We ran PBEsol on Y3Ga2N5 in C2/m and found that its mean Y-site bond distance (CN = 6) is 2.383 Å.
When Sc2AlY3N6 in P2/m is calculated with r2SCAN, the mean Y-site bond distance (CN = 6) is 2.381 Å.
When Sc7YN8 in C2/m is calculated with PBE, the mean Y-site bond distance (CN = 6) is 2.357 Å.
We ran PBEsol on Sc5YN6 in C2/m and found that its mean Y-site bond distance (CN = 6) is 2.329 Å.
We ran PBEsol on Sc2YAlN4 in Cm and found that its mean Y-site bond distance (CN = 6) is 2.339 Å.
When Sc2InYN4 in P2/m is calculated with PBE, the mean Y-site bond distance (CN = 6) is 2.384 Å.
When ScYN2 in P2/m is calculated with PBEsol, the mean Y-site bond distance (CN = 6) is 2.371 Å.
We ran PBE on LuYTa2O8 in P2 and found that its mean Y-site bond distance (CN = 6) is 2.305 Å.
We ran PBEsol on Y4In4AlGaN10 in Pm and found that its mean Y-site bond distance (CN = 6) is 2.356 Å.
We ran PBEsol on YGaO3 in C2/m and found that its mean Y-site bond distance (CN = 6) is 2.257 Å.
When YGa2AlO6 in Cm is calculated with PBEsol, the mean Y-site bond distance (CN = 6) is 2.214 Å.
When YTaO4 (yttrium orthotantalate) in C2/m is calculated with PBEsol, the mean Y-site bond distance (CN = 6) is 2.256 Å.
We ran PBE on beta-Y2Si2O7 in C2/m and found that its mean Y-site bond distance (CN = 6) is 2.285 Å.
When Li2ScYS4 in C2/m is calculated with r2SCAN, the mean Y-site bond distance (CN = 6) is 2.707 Å.
When Sc2YN3 in C2/m is calculated with PBEsol, the mean Y-site bond distance (CN = 6) is 2.356 Å.